Simulation summary

formula & case & method & remark & result \\
\hline
Si(001)-(2×1), bare except at the reaction site & reaction B(C2H5)2* → BC2H5* + H* + C2H4(g) (β-hydride elimination; the group's β H atom goes to a surface Si atom that is two bonds from its site) at the two atoms of one dimer (Si-B(C2H5)2 and Si-H), slab model with a 2.36 nm² lateral cell & r2SCAN+rVV10 & the saddle covers only part of the step & d(H–Si) at the TS (bond formed) 1.67 Å; TS bond length of the C–H bond that is cleaved 1.74 Å; R(B-C) in the transition-state geometry, shorter of the two bonds broken 1.57 Å; transition-state interatomic distance of the B–C bond broken in the reaction, larger of two values 1.76 Å; lower bound on the TS imaginary frequency 808 cm^-1 \\
Cl-covered Si(001)-2×1, with one Ge atom just under the site & reaction H2(g) + Cl* → H* + HCl(g) (exchange with a surface group; the two bonds swap partners) at a surface Si atom, 2.36 nm² cell & r2SCAN+rVV10 & - & d(H–Si) at the TS (bond formed) 1.70 Å; d(H–Cl) at the TS (bond formed) 1.75 Å; TS bond length of the H–H bond that is cleaved 0.90 Å; TS bond length of the Si–Cl bond that is cleaved 2.63 Å; lower bound on the TS imaginary frequency 661 cm^-1 \\
otherwise clean Si(001)-(2×1) with one subsurface C atom directly below the reaction site & reaction SiH3* → SiH2* + H* (decomposition of an adsorbed fragment; the group's H moves to a surface Si atom that is three or more bonds from its site, and its Si atom bonds to a surface Si atom that is two bonds from its site) at the two atoms of one dimer (Si-SiH3 and Si-H), slab model with a 2.36 nm² lateral cell & r2SCAN+rVV10 & - & d(H–Si) at the TS (bond formed) 1.77 Å; d(Si–Si) at the TS (bond formed) 3.10 Å; TS bond length of the Si–H bond that is cleaved 1.86 Å; lower bound on the TS imaginary frequency 384 cm^-1 \\